Simulation summary

PET-MAD run on Cs2NiO2(110) surface [I4/mmm] finished: non-dissociative CH4 adsorption energy for structures optimised and evaluated with a machine-learning interatomic potential = -0.25 eV